unsaturated Ge bond with Ge_2Si back-bonds near the SiO₂/Si₀.₂₅Ge₀.₇₅(001) interface, Si₀.₂₅Ge₀.₇₅ being strain-free, 0.5 Å into the Si0.25Ge0.75 from interface 2, total charge 0, reaction: Ge-H → bare Ge + H in a nearby bond by HISS (remark: one path at one site in one model; the same calculation in HSE06 missed its lab check) -> Ea (forward) 2.68 eV
Si DB backed by three O atoms near the Si₀.₇₅Ge₀.₂₅(001)/SiO₂ interface, Si₀.₇₅Ge₀.₂₅ strained to Si, 3.6 Å into the amorphous SiO2 from interface 2, total charge 0, reaction: Si-Cl + H2O → Si-OH + HCl by DFT (r2SCAN) (remark: one path at one site in one model; the reactants have a lower arrangement; not checked against measurements) -> Ea (forward) 1.14 eV, reaction energy (negative = exothermic) -0.19 eV
Si dangling-bond defect backed by Ge, O and Si, one each, near the interface of HfO₂/SiO₂ on Si₀.₇₅Ge₀.₂₅(001) strained to Si, 0.6 Å into the Si0.75Ge0.25 from interface 1, the upper (001) face of Si0.75Ge0.25 against SiO2, total charge 0, reaction: Si-H → bare Si + H in a nearby bond by DFT (r2SCAN) (remark: one path at one site in one model; the same calculation in HSE06 missed its lab check) -> Ea (forward) 3.12 eV, back-reaction barrier, Eb,rev 0.83 eV, reaction energy (negative = exothermic) 2.29 eV
O vacancy close to the Si(001)/SiO₂ interface, 0.0 Å into the Si from interface 1, total charge 0, reaction: Si-Si + H2 → Si-H + H-Si by hybrid DFT (HSE06) (remark: one path at one site in one model; the reactants have a lower arrangement; not checked against measurements) -> Ea (forward) 1.50 eV
O vacancy near the interface of HfO2/SiO2 on Si(001) (model 2), 0.8 Å into the amorphous SiO2 from interface 1, the upper (001) face of Si against SiO2, total charge 0, reaction: Si-Si + H2O → Si-OH + H-Si by DFT (r2SCAN) (remark: one path at one site in one model; not checked against measurements) -> Ea (forward) 1.08 eV, back-reaction barrier, Eb,rev 2.80 eV, reaction energy (negative = exothermic) -1.73 eV
an N dangling bond (backed by three Ga) near the interface of Si3N4 on the polar faces of Al0.25Ga0.75N, 0.9 Å into the Al0.25Ga0.75N from interface 2, the N face, (000-1), of Al0.25Ga0.75N against Si3N4, total charge 0, reaction: N-H + H′2 → N-H′ + HH′ by HISS (remark: one path at one site in one model; an end point may not be fully relaxed; more than one step, with one saddle converged; not checked against measurements) -> Ea (forward) 0.95 eV
O vacancy near the interface between monoclinic HfO₂(001) and amorphous SiO₂, HfO₂ on top, 0.7 Å into the monoclinic HfO2 from interface 1, total charge +1, reaction: H in the O vacancy → the vacancy + H on a nearby anion by hybrid DFT (HSE06) (remark: one path at one site in one model; not checked against measurements) -> Ea (forward) 3.47 eV
As dangling bond (backed by one Al, one Ga and one In) near the interface of Al₂O₃ on As-terminated In₀.₅Ga₀.₅As(001), 1.1 Å into the In0.5Ga0.5As from interface 1, the upper As-terminated (001) face of In0.5Ga0.5As against Al2O3, total charge 0, reaction: As-H → bare As + H in a nearby bond by DFT (r2SCAN) (remark: one path at one site in one model; the bonds that change differ from those named; not checked against measurements) -> Ea (forward) 1.24 eV, back-reaction barrier, Eb,rev 0.43 eV, reaction energy (negative = exothermic) 0.81 eV
V_O near the a-SiO₂/a-InGaZnO₄ interface, model 2, 1.8 Å into the amorphous SiO2 from interface 2, total charge +1, reaction: H in the O vacancy → the vacancy + H on a nearby anion by hybrid DFT (HSE06) (remark: one path at one site in one model; not checked against measurements) -> Ea (forward) 2.21 eV, back-reaction barrier, Eb,rev 0.38 eV, reaction energy (negative = exothermic) 1.83 eV
a regular O atom near the interface of amorphous HfO2 on amorphous In2O3, 6.5 Å into the amorphous In2O3 from interface 1, total charge +1, reaction: O-H → H on another O, sought towards the channel's middle by HISS (remark: one path at one site in one model; the reactants have a lower arrangement; not checked against measurements) -> Ea (forward) 0.60 eV
ordinary Ga–O bond in the vicinity of the interface of amorphous Al₂O₃ on amorphous InGaZn₄O₇, 0.3 Å into the amorphous InGaZn4O7 from interface 1, total charge 0, reaction: Ga-O + H2 → Ga-H + H-O by hybrid DFT (HSE06) (remark: one path at one site in one model; an end point may not be fully relaxed; not checked against measurements) -> Ea (forward) 0.96 eV
C₃≡Si• centre near the nitrided SiO₂/4H-SiC interfaces on the polar faces, 0.7 Å into the 4H-SiC from interface 1, the Si face, (0001), of 4H-SiC against nitrided SiO2, total charge 0, reaction: Si• + HF → Si-F + H by hybrid DFT (HSE06) (remark: one path at one site in one model; the reactants have a lower arrangement; not checked against measurements) -> Ea (forward) 1.01 eV